AlGa$_{3}$SeTe$_{2}$S$_{3}$ in Cm, monoclinic; r2SCAN; average distance between Te and its 2 nearest neighbours 2.560 angstrom; average distance between S and its 2 nearest neighbours 2.343 angstrom
Ge2STe3 in Cm; rVV10; average distance between Te and its 2 nearest neighbours 2.670 angstrom
SnIn$_{2}$Te$_{4}$S in P1, triclinic; PBEsol; average distance between Te and its 2 nearest neighbours 2.812 angstrom
AlGa$_{3}$SeTe$_{3}$S$_{2}$ in Cm, monoclinic; r2SCAN; average distance between Te and its 2 nearest neighbours 2.597 angstrom; average distance between S and its 2 nearest neighbours 2.357 angstrom